First-principles data

We ran revTPSS on Zr4AlN2 (P63/mmc, no. 194) and found that its density ρ is 6.12 g/cc and its total DOS at the Fermi energy is 0.63 per eV per atom.
When Cu24CoSn4W3S32 (I-42m, no. 121) is calculated with r²SCAN, the density ρ is 5.07 g/cc, the decomposition energy ΔEd (compound minus competing phases) is 44 meV atom⁻¹, the atomization energy per atom is 4.01 eV atom⁻¹ and the total DOS at the Fermi energy is 0.15 per eV per atom.
We ran r²SCAN+rVV10 on Zr3TeCl7 (P3m1, no. 156) and found that its density ρ is 3.53 g/cc, its decomposition energy ΔEd (compound minus competing phases) is 5 meV atom⁻¹ and its atomization energy per atom is 4.65 eV atom⁻¹.
We ran r²SCAN+U on Lu15Cu16WO48 (Cm, no. 8) and found that its density ρ is 8.82 g/cc and its decomposition energy ΔEd (compound minus competing phases) is 104 meV atom⁻¹.
When silver indium ditelluride (AgInTe2) (I-42d, no. 122) is calculated with r²SCAN, the density ρ is 5.82 g/cc, the decomposition energy ΔEd (compound minus competing phases) is -37 meV atom⁻¹ and the atomization energy per atom is 2.83 eV atom⁻¹. When it is measured, the density is 6.12 g/cm³ (chalcopyrite, X-ray) and the cohesive energy is 2.68 eV per atom (heat of atomization).
We ran r²SCAN on TiNb4In (Cm, no. 8) and found that its density ρ is 8.03 g/cc, its decomposition energy ΔEd (compound minus competing phases) is 93 meV atom⁻¹, its atomization energy per atom is 5.47 eV atom⁻¹ and its total DOS at the Fermi energy is 0.84 per eV per atom.
When Ca7Pd8SnTe8O48 (P-3, no. 147) is calculated with r²SCANh, the density ρ is 5.45 g/cc and the decomposition energy ΔEd (compound minus competing phases) is 36 meV atom⁻¹.
We ran r²SCAN+rVV10 on Ca4ZrN4 (P-1, no. 2) and found that its density ρ is 3.38 g/cc, its decomposition energy ΔEd (compound minus competing phases) is 2 meV atom⁻¹ and its atomization energy per atom is 5.15 eV atom⁻¹.
We ran r²SCAN+rVV10 on Sr2SiSe4 (P21/c, no. 14) and found that its density ρ is 4.45 g/cc, its decomposition energy ΔEd (compound minus competing phases) is -36 meV atom⁻¹ and its atomization energy per atom is 4.40 eV atom⁻¹.
We ran r²SCAN on CdInSbTe (Pmm2, no. 25) and found that its density ρ is 5.58 g/cc, its decomposition energy ΔEd (compound minus competing phases) is 57 meV atom⁻¹ and its atomization energy per atom is 2.42 eV atom⁻¹.
When CaLa3Te4 (Cmmm, no. 65) is calculated with LDA, the density ρ is 6.40 g/cc, the decomposition energy ΔEd (compound minus competing phases) is 21 meV atom⁻¹ and the total DOS at the Fermi energy is 0.55 per eV per atom.
When Sr3In4Pb (Cmcm, no. 63) is calculated with GGA-PBEsol, the density ρ is 6.32 g/cc, the decomposition energy ΔEd (compound minus competing phases) is 10 meV atom⁻¹ and the total DOS at the Fermi energy is 0.28 per eV per atom.
We ran r²SCAN+rVV10 on zinc-blende vanadium monoarsenide and found that its density ρ is 4.62 g/cc, its atomization energy per atom is 4.08 eV atom⁻¹ and its total DOS at the Fermi energy is 0.312 per eV per atom. Experimentally, VAs (Pnma) has a density of 6.28 g/cm³.
We ran optB86b-vdW on indium(II) sulfide (InS) (P63/mmc, no. 194) and found that its density ρ is 4.58 g/cc and its decomposition energy ΔEd (compound minus competing phases) is 19 meV atom⁻¹. In experiments on InS (Pnnm), the density is 5.18 g/cm³.
We ran LDA on Ti4CN3 (Pm-3m) and found that its density ρ is 5.53 g/cc, its decomposition energy ΔEd (compound minus competing phases) is -1 meV atom⁻¹ and its total DOS at the Fermi energy is 0.35 per eV per atom.
When HgC4N2H14Cl4 (P21/c, no. 14) is calculated with r²SCAN+D4, the density ρ is 2.64 g/cc and the decomposition energy ΔEd (compound minus competing phases) is 46 meV atom⁻¹.
We ran r²SCAN on Ti2Pd9Tl (P4/mmm, no. 123) and found that its density ρ is 11.33 g/cc, its decomposition energy ΔEd (compound minus competing phases) is -2 meV atom⁻¹, its atomization energy per atom is 4.57 eV atom⁻¹ and its total DOS at the Fermi energy is 0.29 per eV per atom.
We ran r²SCAN+rVV10 on BiSbTe (Pnma) and found that its density ρ is 7.67 g/cc, its decomposition energy ΔEd (compound minus competing phases) is 64 meV atom⁻¹ and its atomization energy per atom is 2.70 eV atom⁻¹.
When La4Y11S22 (C2/m, no. 12) is calculated with r²SCAN+rVV10, the density ρ is 4.18 g/cc, the decomposition energy ΔEd (compound minus competing phases) is -3 meV atom⁻¹, the atomization energy per atom is 6.06 eV atom⁻¹ and the total DOS at the Fermi energy is 0.07 per eV per atom.
We ran r²SCAN on MgCoSi2 (Cmcm, no. 63) and found that its density ρ is 4.26 g/cc, its decomposition energy ΔEd (compound minus competing phases) is 55 meV atom⁻¹, its atomization energy per atom is 4.23 eV atom⁻¹ and its total DOS at the Fermi energy is 0.33 per eV per atom.
We ran r²SCAN on BaSr15Sc32O64 (Fmm2) and found that its density ρ is 4.59 g/cc, its decomposition energy ΔEd (compound minus competing phases) is 37 meV atom⁻¹ and its atomization energy per atom is 6.64 eV atom⁻¹.
We ran r²SCAN on KPrMo2O8 (C2/c) and found that its density ρ is 4.84 g/cc and its decomposition energy ΔEd (compound minus competing phases) is -18 meV atom⁻¹.
When Cd2TiO4 (Fd-3m) is calculated with r²SCAN, the density ρ is 6.15 g/cc, the decomposition energy ΔEd (compound minus competing phases) is 49 meV atom⁻¹ and the atomization energy per atom is 4.73 eV atom⁻¹.
We ran r²SCAN on Ti2Ta2NbC5 (R3m) and found that its density ρ is 9.41 g/cc, its decomposition energy ΔEd (compound minus competing phases) is 40 meV atom⁻¹, its atomization energy per atom is 7.77 eV atom⁻¹ and its total DOS at the Fermi energy is 0.29 per eV per atom.